DFT results

ordered Ga₀.₂₅Al₀.₇₅Sb₀.₂₅As₀.₇₅ (space group P3m1) was studied in DFT-PBEsol, where its Hill shear modulus equals 34.49 GPa, its modulus of elasticity (Hill average) equals 87.88 GPa, its elastic tensor component C11 equals 113.8 GPa, its elastic tensor component C12 equals 44.52 GPa, its elastic tensor component C13 equals 32.28 GPa and its elastic tensor component C33 equals 137.8 GPa.
Within PET-OMAD-S (machine-learned potential), MgIn₂P₂ (space group P6₃/mmc) is found to have a Hill shear modulus of 29.07 GPa, a modulus of elasticity (Hill average) of 75.00 GPa, an elastic tensor component C11 of 104.6 GPa, an elastic tensor component C12 of 37.88 GPa, an elastic tensor component C13 of 35.15 GPa and an elastic tensor component C33 of 110.0 GPa.
Within SevenNet-0 (machine-learned potential), KO₂Cl (space group Cmcm) is found to have a Hill shear modulus of 3.93 GPa, a modulus of elasticity (Hill average) of 10.67 GPa, a Poisson's ratio (Hill) of 0.357, a longitudinal wave velocity of the polycrystalline aggregate of 2.788 km s⁻¹, an aggregate shear-wave velocity VS of 1.314 km s⁻¹ and an elastic Debye temperature θD of 163.8 K.
UNi₂P₂O₁₀ (space group P1̄) was studied in DFT-r2SCAN, where its Hill shear modulus equals 43.19 GPa, its modulus of elasticity (Hill average) equals 113.8 GPa, its maximum site-projected spin moment equals 1.674 μB, its Poisson's ratio (Hill) equals 0.318 and its longitudinal wave velocity of the polycrystalline aggregate equals 5.591 km s⁻¹.
Within SevenNet-0 (machine-learned potential), CoNiAgCu (space group Pmm2) is found to have a Hill shear modulus of 33.26 GPa, a modulus of elasticity (Hill average) of 92.12 GPa, a Poisson's ratio (Hill) of 0.385, a longitudinal wave velocity of the polycrystalline aggregate of 4.380 km s⁻¹, an aggregate shear-wave velocity VS of 1.894 km s⁻¹ and an elastic Debye temperature θD of 271.3 K.
Within PET-OMAD-S (machine-learned potential), B3Al4As6Bi (space group Imm2) is found to have a Hill shear modulus of 41.38 GPa, a modulus of elasticity (Hill average) of 106.1 GPa, a Poisson's ratio (Hill) of 0.283, a longitudinal wave velocity of the polycrystalline aggregate of 5.317 km s⁻¹, an aggregate shear-wave velocity VS of 2.927 km s⁻¹ and an elastic Debye temperature θD of 360.1 K.
Within PET-OMAD-S (machine-learned potential), YAu₄Cu₂ (space group I4/mmm) is found to have a Hill shear modulus of 23.77 GPa, a modulus of elasticity (Hill average) of 67.30 GPa, an elastic tensor component C11 of 159.8 GPa, an elastic tensor component C12 of 138.3 GPa, an elastic tensor component C13 of 91.16 GPa and an elastic tensor component C33 of 235.9 GPa.
Within PET-OMat-S (machine-learned potential), NaLi₂AcP₂ (space group P3̄m1) is found to have a Hill shear modulus of 40.04 GPa, a modulus of elasticity (Hill average) of 94.34 GPa, an elastic tensor component C11 of 106.9 GPa, an elastic tensor component C12 of 24.72 GPa, an elastic tensor component C13 of 23.07 GPa and an elastic tensor component C33 of 86.28 GPa.
Within SevenNet-0 (machine-learned potential), Zr₃NbFe₂ (space group P4/mmm) (in the Ti₃NbFe₂ lattice) is found to have a Hill shear modulus of 18.21 GPa, a modulus of elasticity (Hill average) of 53.67 GPa, an elastic tensor component C11 of 409.6 GPa, an elastic tensor component C12 of 308.4 GPa, an elastic tensor component C13 of 324.0 GPa and an elastic tensor component C33 of 344.8 GPa.
CuV₂Si₂ (space group P4/mbm) was studied in SevenNet-0 (machine-learned potential), where its Hill shear modulus equals 65.99 GPa, its modulus of elasticity (Hill average) equals 174.9 GPa, its elastic tensor component C11 equals 249.7 GPa, its elastic tensor component C12 equals 131.4 GPa, its elastic tensor component C13 equals 143.2 GPa and its elastic tensor component C33 equals 184.8 GPa.
Within EAM (force field), Co₄Cu₅ (space group I4/mmm) is found to have a Hill shear modulus of 60.55 GPa, a modulus of elasticity (Hill average) of 157.8 GPa, an elastic tensor component C11 of 240.5 GPa, an elastic tensor component C12 of 49.95 GPa, an elastic tensor component C13 of 112.1 GPa and an elastic tensor component C33 of 174.0 GPa.
Within MACE-MPA-0 (machine-learned potential), Hf₅Ga₂B₃ (space group R3̄m) is found to have a Hill shear modulus of 62.51 GPa, a modulus of elasticity (Hill average) of 156.5 GPa, an elastic tensor component C11 of 173.2 GPa, an elastic tensor component C12 of 81.30 GPa, an elastic tensor component C13 of 68.25 GPa and an elastic tensor component C33 of 165.5 GPa.